DFT results

| Compound | System | Method | Remark | Initial-state oxygen 1s core-electron binding energy minus its mean value in the film without defects [eV] | O 1s BE shift (initial state only, same atom, defective minus pristine) [eV] |
|---|---|---|---|---|---|
| InGaZnO4 (amorphous) | O atom (bonded to 1 In, 1 Ga and 1 Zn; 3.05 Å from the defect) at interstitial H (charge -1; as H on metal; nearest metals Ga at 1.8 Å, In at 1.9 Å, Ga at 2.7 Å, Zn at 3.0 Å and In at 3.1 Å) | DFT (r2SCAN) | not checked against measurements; a learned potential made the glass; usually not the lowest form at this charge; without the cell's charged background, about 0.2 eV higher per unit of positive charge; with the core hole its sign may differ | -0.03 | 0.09 |